First-principles data

Compound  Symmetry  Theory  Remark  Result
PrMnRhSi$_{2}$  I$\bar{4}$m2  r2SCAN  -  formation energy -0.9 eV atom⁻¹
Ir$_{6}$Sn$_{5}$B$_{2}$  P$\bar{6}$2m  r2SCAN  -  B$_{0}$ 193 GPa
SmRhGe$_{3}$  I4mm  r2SCAN  4f moments left out  magnetic moment per atom 0.0 μB/atom
ZrPtSn  P$\bar{6}$2m  r2SCAN  -  magnetic moment per atom 0.0 μB/atom